Mo3HfN4 (space group No. 10) was studied in WC, where its cell volume per atom equals 10.3 Å3/atom.